DFT results

* MoF<sub>5</sub> in C2/m: RPBE//rev-vdW-DF2 (remark: not checked against measurements; has imaginary modes; open d shells are described poorly without a U) enthalpy of formation at 298 K from solid Mo and F<sub>2</sub> gas at 1 bar (harmonic approximation) -2.378 eV per atom
* isolated system of one neutral gallium atom and one neutral indium atom, spin treatment: unrestricted, state: lowest found: scalar-relativistic r2SCAN mean-square total spin ⟨S²⟩ at a distance of 0.3 Å 2.01, mean-square total spin ⟨S²⟩ at a distance of 0.35 Å 1.00, mean-square total spin ⟨S²⟩ at a distance of 0.4 Å 0.00, mean-square total spin ⟨S²⟩ at a distance of 0.45 Å 0.00, mean-square total spin ⟨S²⟩ at a distance of 0.5 Å 0.00, mean-square total spin ⟨S²⟩ at a distance of 0.6 Å 0.00
* the reaction CH3OH* → CH3O* + H* on Al-terminated θ-CuAl2(001): RPBE//rev-vdW-DF2 activation energy from the adsorbed reactant 0.39 eV, TS energy vs. gas-phase reactant 0.06 eV
* gas-phase dissociative electron attachment e⁻ + CoCp(CO)2 → Co(CO)2⁻ + Cp: CCSD(T)//ωB97X-D3(BJ) (remark: not checked against measurements; some of this molecule's thresholds have a large triples correction; a ground state's spin is unsure) minimum energy thermochemically required for the reaction at 0 K 3.54 eV
* isolated system of one neutral niobium atom and one neutral gold atom, lowest-lying electronic state obtained: scalar-relativistic r2SCAN relative energy E<sub>rel</sub> of the second-lowest vs. the lowest electronic configuration found at 0.8 Å 0.08 eV, relative energy E<sub>rel</sub> of the second-lowest vs. the lowest electronic configuration found at 0.9 Å 0.10 eV, relative energy E<sub>rel</sub> of the second-lowest vs. the lowest electronic configuration found at 1 Å 0.36 eV, relative energy E<sub>rel</sub> of the second-lowest vs. the lowest electronic configuration found at 1.1 Å 0.63 eV, relative energy E<sub>rel</sub> of the second-lowest vs. the lowest electronic configuration found at 1.2 Å 0.36 eV, relative energy E<sub>rel</sub> of the second-lowest vs. the lowest electronic configuration found at 1.3 Å 0.01 eV
* CH<sub>2</sub>C(a) → CH<sub>2</sub>(a) + C(a), Al<sub>3</sub>Ta(110), Al termination: rev-vdW-DF2 (remark: this method missed its lab check) activation energy from the adsorbed reactant 1.84 eV
* wurtzite-structure AlN containing 8.33 at.% magnesium and 8.33 at.% titanium relative to total cations, (0001) film, -2% biaxial strain, one Al<sub>40</sub>Mg<sub>4</sub>Ti<sub>4</sub>N<sub>48</sub> SQS: r2SCAN+rVV10 unit-cell volume per cation site 20.79 Å^3, ratio of lattice constants c/a 1.637, average internal parameter u 0.3783, in-plane film stress, averaged over the two in-plane directions (tensile > 0) -9.2 GPa
* the gas-phase reaction ZrCl3(OEt) → ZrHCl3 + MeCHO: transition-state theory on r2SCAN-D4//PBE0-D3(BJ) (remark: not checked against measurements; the saddle lies below the separated products) log10 k∞ (s⁻¹) at 200 °C -11.8, log10 k∞ (s⁻¹) at 300 °C -6.4, log10 k∞ (s⁻¹) at 400 °C -3.3
* SnO<sub>2</sub>:W (P42/mnm, 3.12% of Sn sites, [W] = 8.6×10²⁰ cm⁻³), periodic dopants in charge state q = 0, undoped lattice parameters from r2SCAN, w/o SOC: DFT (r2SCAN) (remark: the same calculation in HSE06 missed its lab check) optical effective mass for E ∥ c (pure host, rigid bands, equal electron count) 0.332 m0, free-carrier optical mass for light polarized perpendicular to c (rigid-band host, equal electron concentration) 0.405 m0
* zinc blende Al0.67Sc0.33N with Gd on 8.33% of the cation sites, stress-free, one quasi-random Al28Sc16Gd4N48 cell: r2SCAN+rVV10 (remark: not checked against measurements) total energy difference with respect to the wurtzite phase 128.4 meV per formula unit
* c-Si, Y<sub>Si</sub> defect, charge 0, spin 1/2, about C1 symmetry, nucleus: Si with 3 Si at 2.30 to 2.34 Å and 1 Y at 2.70 Å, 5.12 Å from the atom with the most spin: r2SCAN on HSE06 geometries (remark: sensitive to the k-mesh; the isotropic part lacks core polarization) Fermi-contact hyperfine coupling a for silicon-29 -24.9 MHz, ²⁹Si dipolar hyperfine coupling T (A∥ = a<sub>iso</sub> + 2T) -11.2 MHz
* gas-phase dissociative electron attachment e⁻ + Al(allyl)3 → Al(allyl)2 + allyl⁻: B2GP-PLYP-D3(BJ)//ωB97X-D3(BJ) (remark: not checked against measurements) minimum energy thermochemically required for the reaction at 0 K 2.28 eV
* zinc-blende GeSi in F-43m, Se on Ge's site, ordered model, charge +2, no free-carrier scattering, 1e20 defects/cm³: PBEsol (partly with r2SCAN force constants) + T-matrix and Boltzmann transport (remark: the same calculation in r2SCAN missed its lab check on dopants that give free carriers; from a small supercell, whose images affect the defect strongly; the real, disordered material conducts heat much less well) κ<sub>L</sub> at 200 K 124 W m⁻¹ K⁻¹, κ<sub>L</sub> at 400 K 63.9 W m⁻¹ K⁻¹, κ<sub>L</sub> at 600 K 42.3 W m⁻¹ K⁻¹
* amorphous Al<sub>2</sub>O<sub>3</sub> with 7.2×10¹⁴ OH/cm², reaction O-H* + SiMe(NMe2)3 → O-SiMe(NMe2)2* + HNMe2 (SiMe(NMe2)3 = tris(dimethylamino)(methyl)silane), 1.11 nm² periodic slab model: ωB97M-V//r2SCAN+rVV10 (remark: r2SCAN+rVV10 missed its lab check on barriers; a higher saddle may lie on the way; one patch of a glass that a learned potential made; the slab has a lower form) activation barrier relative to the adsorbed state 0.94 eV, transition-state energy relative to the separated reactants -0.37 eV
* fluorinated wurtzite ZnO(10-10), with 11.9 F per nm², ligand transfer F* + TiCl4 → Cl* + TiFCl3, which hands Cl to a top Zn atom (originally bonded to 4 F and 1 O), 1.34 nm² cell: r2SCAN+rVV10 (remark: not checked against measurements; includes a rearrangement after desorption; the surface is metastable, as it has a lower form) reaction energy of the product desorption step -0.02 eV
* rutile GeO<sub>2</sub>, N<sub>O</sub>-H<sub>i</sub> associate, charge 0, atom: N with 1 H at 1.02 Å, 3 Ge at 1.92 to 1.93 Å and 1 O at 2.49 Å, part of the defect: PBEsol ΔSCF on r2SCAN geometries (remark: such values missed their lab check) N 1s core-level shift with respect to N_O in the -1 charge state 2.06 eV
* the aqueous cleavage of the Si-N bond of Si(NHSiH3)(OSiH3)(OH)-NHSiH3 (a cluster model of silicon oxynitride) by HF with H3O⁺, 3 further explicit waters, etchant at 1 mol/L, its parts already together, associative path: ωB97M-V/C-PCM//B3LYP-D4 (remark: this method missed its lab check) relative Gibbs energy of the pre-reactive complex (25 °C, separated reactants as zero) 15.9 kJ mol⁻¹, Gibbs free energy of the first transition state (Si-F bond formation and H transfer) relative to the separated reactants at 25 °C 21.1 kJ mol⁻¹, relative free energy ΔG of the adduct IM1 at 25 °C (separated reactants taken as zero) -10.7 kJ mol⁻¹, ΔG(separated reactants → adduct Int2) at 25 °C -3.9 kJ mol⁻¹, G<sub>rel</sub> of the 2nd TS (H transfer, 25 °C, reference: reactants at infinite separation) -7.0 kJ mol⁻¹, ΔG(INT3, adduct) vs. separated reactants at 25 °C -38.9 kJ mol⁻¹
* pristine (100) surface of TiN, reaction imidazole → N2C3H3* + H* (by N-H scission, with the H going to the surface's N), 1.16 nm² periodic slab model: rev-vdW-DF2//r2SCAN+rVV10 (remark: r2SCAN+rVV10 missed its lab check on barriers; its electronic state is in doubt) activation barrier relative to the adsorbed state 0.93 eV
* the gas-phase reaction Ba(NEt2)2 → Ba(NHEt)(NEt2) + C2H4: ωB97M-V//PBE0-D3(BJ) (remark: not checked against measurements) heat of reaction at 298 K (ΔH, negative if exothermic) 79.8 kJ mol⁻¹, reaction free energy at 298 K and 1 bar 30 kJ mol⁻¹, reaction free energy at 500 K and 1 bar -5 kJ mol⁻¹, reaction free energy at 700 K and 1 bar -40 kJ mol⁻¹
* one H sitting in an O vacancy of amorphous In-Zn oxide having In:Zn = 5:1, E<sub>F</sub> − E<sub>CBM</sub> = 0, vs. ½O<sub>2</sub> and ½H<sub>2</sub>: DFT (r2SCAN) (remark: a learned potential made the glass; not checked against measurements; some of its traps are shallow in r2SCAN, and may ionise in a larger cell) formation energy spread (1σ) over sites at charge -1 0.67 eV
* bare Mo(110), MoCl5 adsorbed on a full inhibitor layer of isopropanol (bound by iPrOH → C3H7O* + ½ H2; 3.9 per nm²), 1.54 nm² cell, gas at 10 Pa: transition-state theory on optB88-vdW//r2SCAN+rVV10 (remark: not checked against measurements; the inhibitors move aside, over an unknown barrier; with estimated vibrations) base-10 logarithm of the equilibrium fractional coverage of the intact adsorbate at 400 °C, without reactions 0.0
* O-site F dopant in a-InGaZnO<sub>4</sub>, charge -1, as a fluoride ion, with two electrons trapped near it, with F bonded to Ga at 2.05 Å, Zn at 2.16 Å, In at 2.51 Å: DFT (r2SCAN) (remark: a learned potential made the glass; in a larger cell the conduction band may take its electrons) highest harmonic LVM wavenumber of the defect in a rigid host 284 cm^-1, Bader partial charge on that fluorine -0.82 e
* In-Ga-Zn oxide (amorphous, 4:1:1 metal atomic ratio), O atom (bonded to 2 In, 1 Ga and 1 Zn; 3.52 Å from the defect) at interstitial H (charge -1; as a hydroxyl; nearest metals In at 2.6 Å, In at 2.6 Å, Zn at 2.7 Å, In at 2.8 Å and In at 2.8 Å): DFT (r2SCAN) (remark: such values missed their lab check; a learned potential made the glass; metals trap two of the electrons, and in HSE06 such forms are almost never as stable as charge +1) C_Q(¹⁷O) 2.45 MHz, quadrupolar asymmetry parameter η<sub>Q</sub> 0.53
* S replacing Ni at the Σ11 (113)[1-10] STGB in fluorite-structure NiSi<sub>2</sub>, areal solute density 1/0.72 nm⁻²: DFT-PBEsol (remark: not checked against measurements; the solute relaxes over 1 Å off that site) solute binding energy at the most stable site relative to a substitutional site in bulk NiSi<sub>2</sub>, negative if bound -1.78 eV